First-principles data

Σ93 (825)[11-2] symmetric tilt grain boundary in fcc Al by r2SCAN (remark: this method missed its lab check) -> grain boundary energy per unit area 0.63 J m⁻², interfacial excess volume per unit area 0.41 angstrom